Computed values

Q: What does r²SCAN on r²SCAN+rVV10 geometries give for intact adsorbed Sn(NMe2)4 on amorphous SiO2 with 4.1 Si-CH3 per nm² (coverage 0.69 per nm²) (remark: one small patch, and a learned potential made the glass)?
A: The ΔE_vac (adsorbate-covered minus adsorbate-free surface) is 0.05 eV.